First-principles data

| formula | symmetry | case | theory | 3D migration barrier of interstitial H (HSE06) [eV] |
|---|---|---|---|---|
| Ba2HoTaO6 | Fm-3m | ion: H, by: interstitial, directions: 3 | HSE06 (on a learned potential's structures, which DFT didn't relax again where its forces were small, with any size correction from that potential's own relaxations, and in HSE06's lattice) | 0.51 |
| ordered Sn0.875Ge0.125O2 | Immm | - | a search for hops corrected in HSE06 (with a learned potential, which alone relaxed some or all structures) | 1.3 |